First-principles data

Task: estimate the r2SCAN result for the neutral point defect $\mathrm{Hg_{Li}}$ in LiHg$_2$AlSe$_4$ in I$\bar{4}$, tetragonal (supercell size: 40 atoms, reference: pure elements).
Answer: formation energy E$_f$ 3.0 eV

Q: What does r²SCAN+SOC give for the neutral point defect $\mathrm{Si_{Rh}}$ in La$_2$RhSi$_3$ in P6/mmm, hexagonal (supercell size: 24 atoms, reference: pure elements)?
A: The formation energy E$_f$ is 1.6 eV.